DFT results

formula & space group & case & method & remark & result \\
\hline
FeGa₂Te₄ & P4̄2m & - & HSE06 & not the ground state; without LO-TO splitting & highest Γ-point phonon frequency 232 cm-1 \\
MgPbSn₂Te₄ & P2/m & - & HSE06 & - & calculated VBM–CBM gap 0.2 eV \\
W₃Ru & Fm3̄m & - & PET-OMAD-S (machine-learned potential) & - & V/N 15 Å³/atom \\
SrCaCu2 & Fm-3m & - & LDA & - & V/N 22 Å³/atom \\
La₂YGa & P4/mmm & cell parameters taken from La₂YSn & r²SCAN & - & average v_F 3.005 10⁵ m/s; direction-averaged Drude plasma frequency 3.176 eV; ħω_p,ab 3.264 eV; intraband plasma frequency ω_p (E ∥ c) 2.994 eV; direction-averaged resistivity scaling figure of merit (ρ_0λ) 18.47 10⁻¹⁶ Ω m²; (ρλ)_ab 18.11 10⁻¹⁶ Ω m² \\
LiTaIrAl & F4̄3m & pressurized to 12 GPa & PBEsol & - & lowest optical phonon frequency at Γ (imaginary shown as negative) 194.0 cm-1; extraordinary minus ordinary refractive index 0.000 \\
GaB₄As₄Sb & Imm2 & - & PBEsol & - & VRH shear modulus G 88.18 GPa; Hill-averaged Young's modulus 209.9 GPa; Poisson's ratio from the Hill-averaged bulk and shear moduli 0.190; theoretical Vickers hardness (H_v, empirical model) 13.32 GPa; longitudinal sound velocity v_l (polycrystalline) 6.448 km/s; transverse wave speed c_T in a polycrystalline solid 3.989 km/s \\
Bi₂Sb₂S₃Se₃ & R3m & - & DD-RSH-CAM & - & calculated VBM–CBM gap 0.8 eV \\
Z-phase TaCrN & P4/nmm & under biaxial strain of -0.5% in the (100) plane & PBEsol & - & V/N 11 Å³/atom \\
KBSiS₄ & I4̄ & - & PET-OMAD-S (machine-learned potential) & - & C44 1.52 GPa; Poisson's ratio from the Hill-averaged bulk and shear moduli 0.408 \\
Ba₂SnGe & Amm2 & under biaxial strain of +0.75% in the (001) plane & r²SCAN & - & DOS near E_F (about ±0.2 eV) 0.296 states/eV per atom; average v_F 3.119 10⁵ m/s; E_strain 0.749 meV per atom; mean in-plane stress σ_∥ (positive = tensile) 0.488 GPa \\
Ba₃In₂As₄ & C2/c & - & HSE06 & - & calculated VBM–CBM gap 1.4 eV \\
MgZn₃Se₂Te₂ & P3m1 & - & PBEsol & - & V/N 26 Å³/atom \\
CuNi3In4 & Im-3m & - & MACE-MPA-0 (machine-learned potential) & - & V/N 16 Å³/atom \\
VSi₂ & Fm3̄m & - & mBEEF & - & DOS near E_F (about ±0.2 eV) 0.778 states/eV per atom; average v_F 4.402 10⁵ m/s; E − E(P6422) 760.2 meV per atom \\
Sc2GaN3 & Immm & +2.4% biaxial strain in the (001) plane, other dimensions held & PBEsol & - & E_strain 18.40 meV per atom; mean in-plane stress σ_∥ (positive = tensile) 11.38 GPa \\
Ag₂ZnPbTe₄ & I4̄2m & pressurized to 3 GPa & PBEsol & without LO-TO splitting & highest Γ-point phonon frequency 205 cm-1 \\
ZnInAlSe₄ & I4̄ & - & PBEsol & - & V/N 25 Å³/atom \\
Hf₈Ga₂SiGe & P422 & - & SevenNet-0 (machine-learned potential) & - & heat of formation -0.5 eV/atom \\
Li₂Al₂SSe₃ & C2 & - & PBEsol & without LO-TO splitting & highest Γ-point phonon frequency 411 cm-1 \\
KAgTl2O2 & Cm & - & EV93 & - & calculated minimum direct band gap 1.158 eV \\
MgHfN₂ & R3̄m & cell parameters taken from MgTiN₂ & PBEsol & - & calculated VBM–CBM gap 0.6 eV \\
SrCa₂S₃ & P3̄m1 & - & PET-OMAD-S (machine-learned potential) & - & C44 45.25 GPa; Poisson's ratio from the Hill-averaged bulk and shear moduli 0.232; longitudinal sound velocity v_l (polycrystalline) 5.861 km/s; transverse wave speed c_T in a polycrystalline solid 3.464 km/s; θ_D from elastic constants 397.7 K \\
Ga2Si & C2/m & on the lattice of Ga2Al & HISS+SOC & - & DOS near E_F (about ±0.2 eV) 0.344 states/eV per atom; average v_F 13.42 10⁵ m/s \\